r²SCAN predicts that KY(CN2)2 (Pbcn) has a m$_{e}$* of 1.60 m₀. r2SCAN+rVV10 predicts that NpInPb2Br8 (P2/m) has a m$_{e}$* of 45.00 m₀. r2SCAN+U predicts that AcMoO$_{3}$ (Imma, no. 74) has a m$_{e}$* of 0.65 m₀. r2SCAN+U+rVV10 gives C2H10CrN2O4 (P212121) a m$_{e}$* of 46.00 m₀. r2SCAN+rVV10 predicts that C4H4N6O4 (P21/c) has a m$_{e}$* of 3.30 m₀. r2SCAN+rVV10 gives AuClCs$_{2}$Hg (P4/nmm, no. 129) a m$_{e}$* of 0.33 m₀. r²SCAN gives CrLa$_{2}$S$_{6}$V (P2$_{1}$/c, no. 14) a m$_{e}$* of 2.90 m₀. r²SCAN gives B$_{2}$K$_{2}$O$_{6}$Pu (R-3m, no. 166) a m$_{e}$* of 4.90 m₀. r²SCAN predicts that BrInO$_{4}$Sb$_{2}$ (P4/mmm, no. 123) has a m$_{e}$* of 0.27 m₀. r2SCAN+rVV10 gives C$_{10}$H$_{9}$ClN$_{2}$O$_{4}$ (P2$_{1}$, no. 4) a m$_{e}$* of 27.00 m₀. r2SCAN+rVV10 predicts that ordered Mg$_{0.5}$Cd$_{0.5}$Se (P3m1, no. 156) has a m$_{e}$* of 0.17 m₀. r2SCAN+U gives Ba$_{2}$LaMoO$_{6}$ (C2/m, no. 12) a m$_{e}$* of 1.30 m₀. r2SCAN+U gives BaV2(P2O7)2 (P-1) a m$_{e}$* of 20.00 m₀. r2SCAN+rVV10 predicts that Rb3Mg2HgCl9 (P-3m1) has a m$_{e}$* of 0.42 m₀. r²SCAN gives Hf$_{3}$O$_{12}$Y$_{4}$ (P-1, no. 2) a m$_{e}$* of 2.60 m₀. r2SCAN+rVV10 predicts that Cs3BeCl5 (I4/mcm) has a m$_{e}$* of 0.40 m₀.